Simulation summary

Task: estimate the r²SCAN+rVV10 result for SrSCl in Immm.
Answer: density 3.17 g/cm³, energy above competing phases 18 meV/atom and cohesive energy 4.39 eV/atom

Task: estimate the r²SCAN result for Zn4TeS3 in P-43m.
Answer: density 4.65 g/cm³, energy above competing phases 55 meV/atom and cohesive energy 2.94 eV/atom